Simulation summary

| compound | space group | method | result |
|---|---|---|---|
| CaMgS2 | R-3m | r²SCAN shifted to the HSE06 gap | refractive index perpendicular to the c axis at 589 nm 2.26; refractive index n in the crystallographic c direction at λ = 589 nm 2.27 |
| monoclinic K2CdPu3O12 (potassium cadmium plutonium oxide) | P2/c, No. 13 | r²SCAN shifted to the HSE06 gap | refractive index at 589 nm in a direction 28° from the a axis 2.16; b-axis refractive index at 589 nm 2.28; refractive index n for 589 nm light polarised at 56° to the c axis 2.34 |
| tetragonal Ruddlesden–Popper Ca3Mn2O7 | - | r²SCAN+U shifted to the HSE06 gap | refractive index perpendicular to the c axis at 589 nm 2.47; refractive index n in the crystallographic c direction at λ = 589 nm 2.46 |
| tetragonal BiCl2LaO2 | P4mm, No. 99 | r²SCAN shifted to the HSE06 gap + spin-orbit coupling | refractive index perpendicular to the c axis at 589 nm 2.32; refractive index n in the crystallographic c direction at λ = 589 nm 2.20 |
| monoclinic Na2CaPuSe4 (sodium calcium plutonium selenide) | P2/m, No. 10 | r²SCAN+rVV10 shifted to the HSE06 gap | refractive index n for 589 nm light polarised at 47° to the c axis 2.43; b-axis refractive index at 589 nm 2.96; refractive index at 589 nm in a direction 28° from the a axis 3.46 |
| rhombohedral Rb4Dy3ScSe8 (rubidium dysprosium scandium selenide) | R-3m, No. 166 | r²SCAN+rVV10 shifted to the HSE06 gap | refractive index perpendicular to the c axis at 589 nm 2.52; refractive index n in the crystallographic c direction at λ = 589 nm 2.35 |
| trigonal BrHIPr | P-3m1, No. 164 | r²SCAN+rVV10 shifted to the HSE06 gap | refractive index perpendicular to the c axis at 589 nm 2.30; refractive index n in the crystallographic c direction at λ = 589 nm 2.23 |
| orthorhombic Dy2GeN5Ta | Cmc21, No. 36 | r²SCAN shifted to the HSE06 gap | RI at 589 nm (along a) 3.19; b-axis refractive index at 589 nm 3.04; refractive index n in the crystallographic c direction at λ = 589 nm 2.95 |